polar o-phase of Hf₀.₅Zr₀.₅O₂ (Pca2₁), biaxially strained (-2%) (101) film, single Hf₁₆Zr₁₆O₆₄ SQS, coherent polarization reversal, O-crossing path through Pbcm (cation planes traversed)
functional: LDA
remark: not checked against measurements
ferroelectric switching barrier: 124.8 meV per formula unit
spontaneous polarization Ps (half the switched charge along c): 65.1 μC cm⁻²

ScF3(100) at its fivefold site, reaction Sc(THF)* + THF(g) → Sc(THF)2* at a top Sc atom (originally bonded to 5 F), 1.62 nm² cell
functional: RPBE//r2SCAN+rVV10
remark: not checked against measurements; a state may be metastable; includes a rearrangement of the surface
energy change on ligand uptake: 1.68 eV